r2SCAN run on ZnAg3Pd4 (P4/mmm), spin-orbit: if heavy finished: resistivity at 300 K of a square wire 8 nm wide in r2SCAN, with any correction for spin-orbit coupling = 15.5 μΩ cm
r2SCAN run on MgZr2H6 (P-3m1), spin-orbit: if heavy finished: resistivity at 300 K of a square wire 8 nm wide in r2SCAN, with any correction for spin-orbit coupling = 25.2 μΩ cm
r2SCAN run on Zr2B2C (P63/mmc), spin-orbit: if heavy finished: resistivity at 300 K of a square wire 8 nm wide in r2SCAN, with any correction for spin-orbit coupling = 24.9 μΩ cm
r2SCAN run on Sc3Si2B4 (P-62m), spin-orbit: if heavy finished: resistivity at 300 K of a square wire 8 nm wide in r2SCAN, with any correction for spin-orbit coupling = 24.8 μΩ cm
r2SCAN run on Cs2NaS (P63/mmc), spin-orbit: if heavy finished: resistivity at 300 K of a square wire 8 nm wide in r2SCAN, with any correction for spin-orbit coupling = 37.6 μΩ cm
r2SCAN run on Ti3SiC2 (titanium silicon carbide) (P63/mmc), spin-orbit: if heavy finished: resistivity at 300 K of a square wire 8 nm wide in r2SCAN, with any correction for spin-orbit coupling = 32.6 μΩ cm
r2SCAN run on Al3BeCo (Cmcm), spin-orbit: if heavy finished: resistivity at 300 K of a square wire 8 nm wide in r2SCAN, with any correction for spin-orbit coupling = 25.3 μΩ cm
r2SCAN run on PdRh2Si (Pnma), spin-orbit: if heavy finished: resistivity at 300 K of a square wire 8 nm wide in r2SCAN, with any correction for spin-orbit coupling = 43.4 μΩ cm
r2SCAN run on Sc5Si2S3 (Pmmn) finished: resistivity at 300 K of a square wire 8 nm wide in r2SCAN, with any correction for spin-orbit coupling = 41.1 μΩ cm, Drude lifetime of the electrons at 300 K in r2SCAN, with any correction for spin-orbit coupling = 6.9 fs, phonon-limited resistivity at 77 K by Ziman's formula in r2SCAN, with any correction for spin-orbit coupling = 8.28 μΩ cm, plasma energy in r2SCAN = 3.69 eV, rise of the phonon-limited resistivity with temperature at 300 K in r2SCAN, with any correction for spin-orbit coupling = 0.365 % per K, ratio of the highest to the lowest resistivity by direction in r2SCAN, with any correction for spin-orbit coupling = 4.09
r2SCAN run on Ni4La3P4 (Immm) finished: resistivity at 300 K of a square wire 8 nm wide in r2SCAN, with any correction for spin-orbit coupling = 93.4 μΩ cm, Drude lifetime of the electrons at 300 K in r2SCAN, with any correction for spin-orbit coupling = 6.3 fs, phonon-limited resistivity at 77 K by Ziman's formula = 29.56 μΩ cm, plasma energy in r2SCAN, with any correction for spin-orbit coupling = 2.38 eV, rise of the phonon-limited resistivity with temperature at 300 K in r2SCAN, with any correction for spin-orbit coupling = 0.345 % per K, ratio of the highest to the lowest resistivity by direction in r2SCAN, with any correction for spin-orbit coupling = 5.32
r2SCAN run on AlSc4N4 (I4/mmm), spin-orbit: if heavy finished: resistivity at 300 K of a square wire 8 nm wide in r2SCAN, with any correction for spin-orbit coupling = 57.7 μΩ cm
r2SCAN run on Sc2Zr6TiC9 (P-31m), spin-orbit: if heavy finished: resistivity at 300 K of a square wire 8 nm wide in r2SCAN, with any correction for spin-orbit coupling = 31.0 μΩ cm
r2SCAN run on ScO (scandium monoxide) (Pmmn) finished: resistivity at 300 K of a square wire 8 nm wide in r2SCAN, with any correction for spin-orbit coupling = 48.7 μΩ cm, Drude lifetime of the electrons at 300 K in r2SCAN, with any correction for spin-orbit coupling = 22.5 fs, phonon-limited resistivity at 77 K by Ziman's formula in r2SCAN, with any correction for spin-orbit coupling = 2.90 μΩ cm, plasma energy in r2SCAN, with any correction for spin-orbit coupling = 2.30 eV, rise of the phonon-limited resistivity with temperature at 300 K = 0.442 % per K, ratio of the highest to the lowest resistivity by direction in r2SCAN, with any correction for spin-orbit coupling = 3.83
r2SCAN run on Mg2Sc4Zr3N9 (Immm), spin-orbit: if heavy finished: resistivity at 300 K of a square wire 8 nm wide in r2SCAN, with any correction for spin-orbit coupling = 34.7 μΩ cm
r2SCAN run on Zr4Sc6MgLiN12 (Fmm2), spin-orbit: if heavy finished: resistivity at 300 K of a square wire 8 nm wide in r2SCAN, with any correction for spin-orbit coupling = 57.2 μΩ cm
r2SCAN run on Sc3Si2Se (Pmmn), spin-orbit: if heavy finished: resistivity at 300 K of a square wire 8 nm wide in r2SCAN, with any correction for spin-orbit coupling = 23.7 μΩ cm